DFT results

Hg3S2 in Fdd2 / r2SCAN + SOC / magnitude of the valence-band spin splitting 2 meV / spin splitting Δ_CB 14 meV
Ni3Pd4Cu2 in C2/m / r2SCAN / net magnetization 0.36 T / spin polarization at E_F -65 %
RbAgCoCl4 in P21/m / r2SCAN+U+rVV10 / distance to the convex hull 39 meV per atom / crystallographic density D_x 3.63 g/cm^3
Sr3Fe2PdO9 in P-3m1 / r2SCAN+U / net magnetic moment μ 0.6 Bohr magnetons per atom
La3Ag4Sn4 in Immm / r2SCAN / DOS at the Fermi level 0.25 per eV per atom
Ca2Rh3Zn in R-3m / r2SCAN (remark: metallic, and in good metals electrons carry most of the heat) / κ_el at 300 K from the Wiedemann–Franz relation 16 W m-1 K-1 / bulk modulus divided by modulus of rigidity 2.65 / longitudinal sound velocity v_L 4.93 km s⁻¹ / transverse elastic wave velocity v_t 2.47 km s⁻¹ / Debye sound velocity v_D 2.77 km s⁻¹ / T_Debye 317 K / glass limit of κ_lat 0.81 W m-1 K-1
IrBr2Cl in C2/m / r2SCAN+rVV10 / magnitude of C_Q(Cl) 41.6 MHz / max. NQR freq. (Cl) 21.4 MHz
Sc2Pt3Al5 in Cmc2_1 / r2SCAN / bulk modulus K 133 GPa
Y3Ag2In4 in C2/m / r2SCAN / net magnetization 0.041 T / spin polarization at E_F 26 %
C12H16Br2MnN8 in C2/c / HSE06 / calculated E_g 4.5 eV
Ti3PtO in I4/mcm / r2SCAN / electric field gradient V_zz at O 0.76 ×10²¹ V/m² / EFG asymmetry (O) 0.00 / magnitude of C_Q(O) 0.471 MHz / max. NQR freq. (O) 0.141 MHz
Nb3Ir2In3 in P-62m, 193Ir Mössbauer spectrum / r2SCAN / Ir Mössbauer isomer shift with respect to iridium metal 1.14 mm/s
CdC2O4·3H2O in P-1 / r2SCAN+rVV10 / average Bader charge of Cd 1.44 e / average Bader charge of H 0.63 e / average Bader charge of C 1.76 e / average Bader charge of O -1.25 e
Nb2RhAu in P4/mmm / r2SCAN / average Bader charge of Nb 0.99 e / average Bader charge of Rh -1.03 e / average Bader charge of Au -0.94 e
C12H28N6NiS2 in P-1 / r2SCAN+rVV10 / nickel site moment 1.59 μB
MgTi2NiPt2Zn2 in P-4m2 / r2SCAN (remark: metallic, and in good metals electrons carry most of the heat) / bulk modulus divided by modulus of rigidity 3.11 / longitudinal sound velocity v_L 4.74 km s⁻¹ / transverse elastic wave velocity v_t 2.25 km s⁻¹ / Debye sound velocity v_D 2.53 km s⁻¹ / T_Debye 308 K / glass limit of κ_lat 0.86 W m-1 K-1
Ca4AgAu5 in P4/mmm / r2SCAN / density of states at the Fermi energy including spin-orbit interaction 0.46 per eV per atom
Sc2RhIr in Fm-3m, 193Ir Mössbauer spectrum / r2SCAN / Ir Mössbauer isomer shift with respect to iridium metal 1.51 mm/s / Mössbauer quadrupole splitting of iridium 0.00 mm/s
MoPd2Zn in P4/mmm / r2SCAN / elastic shear modulus 93.9 GPa / Young's modulus of elasticity 243 GPa / Poisson coefficient 0.29 / crystallographic density D_x 10.8 g/cm^3 / bulk modulus 197 GPa / Ranganathan–Ostoja-Starzewski anisotropy index 0.61
ordered K0.5Li0.5AgI2 in I222 / r2SCAN+rVV10 / CBM effective mass 0.43 m_e
Li3NbO4 in Pmn21 / r2SCAN / bulk modulus K 63 GPa
Sc3Zn2Sn in Cmmm / r2SCAN / average Bader charge of Sc 1.38 e / average Bader charge of Zn -1.26 e / average Bader charge of Sn -1.63 e
Na2Tl(CO3)(PO4) in P2_1/m / r2SCAN shifted to the HSE06 gap / refractive index n_b at 589 nm 1.67 / refractive index n at 4° from [100] (λ = 589 nm) 1.67 / 589 nm index of refraction with vibration direction nearly normal to (001) 1.73
Pd5InGe in P4/mmm / r2SCAN / imaginary part of the interband dielectric function at 0.5 eV 15 / imaginary part of the interband dielectric function at 0.75 eV 24 / imaginary part of the interband dielectric function at 1 eV 44 / imaginary part of the interband dielectric function at 1.25 eV 24 / imaginary part of the interband dielectric function at 1.5 eV 26 / imaginary part of the interband dielectric function at 2 eV 23